{"compound": "amorphous Nb2O5 with one added Mo atom", "system": "charge state q = +4, lowest-energy site per supercell, averaged over supercells", "method": "DFT (r2SCAN)", "remark": "this method missed its lab check; a learned potential made the glass; charge or spin leaves the guest in some cells", "shortest Mo–X distance (X = any atom) [Å]": 1.71}
{"compound": "rhombohedral Pd3Ca2Ge", "space_group": "No. 166", "system": "DFT-r2SCAN optimised crystal structure", "method": "LAK", "areal ballistic conductance for transport normal to the (0001) plane [×10¹⁵ S/m²]": 0.372, "areal ballistic conductance for transport normal to the (10-10) plane [×10¹⁵ S/m²]": 0.250, "areal ballistic conductance for transport normal to the (11-20) plane [×10¹⁵ S/m²]": 0.251, "areal ballistic conductance for transport normal to the (10-11) plane [×10¹⁵ S/m²]": 0.265}
{"compound": "reaction ZrCpCl2* → ZrCl2* + (Cp)* on Si-terminated ZrSi2(021) (axes c < a < b)", "method": "RPBE//rev-vdW-DF2", "remark": "this method puts whole depositions too far uphill", "reaction energy with each species adsorbed separately [eV]": 1.03}
{"compound": "Cl-terminated Si(111) (one Cl per top Si atom) with 5.2 Cl per nm² replaced by F", "system": "1.15 nm² surface cell", "method": "r2SCAN+rVV10", "remark": "from a provisional projection", "initial-state average ICOHP of the back bonds to Si left unbroken, for surface Si that gains 1 added F neighbours [eV]": -5.52, "final-state average ICOHP of the unbroken back bonds to Si of surface Si atoms having 1 added F neighbours [eV]": -5.68}